| crystal | space group | system | theory | remark | result |
|---|---|---|---|---|---|
| Co₇Pt₆ | R3̄m | - | MACE-MPA-0 (machine-learned potential) | without LO-TO splitting | highest phonon wavenumber at q = 0 (without LO–TO splitting) 270 cm-1 |
| Ga₅AlN₆ | Pmm2 | neutral fluorine interstitial defect, 48-atom cell, chemical potentials of the pure elements | SevenNet-l3i5+D3(BJ) (machine-learned potential) | - | E_f -0.1 eV |
| Pd₅AuIn₆ | P2/m | (001) slab, 7.0 Å thin film | HSE06 | - | work function Φ 4.5 eV |
| TaTi₅Fe₂ | P4̄m2 | - | EAM (force field) | - | modulus of rigidity (Hill average) 43.58 GPa; Hill Young's modulus EH 118.0 GPa; maximum phonon frequency at Γ (simulation cell) 455.4 cm-1; polycrystalline Poisson's ratio ν (Hill average) 0.354; polycrystalline longitudinal sound velocity 5.342 km s⁻¹; S-wave velocity of the polycrystalline material 2.537 km s⁻¹ |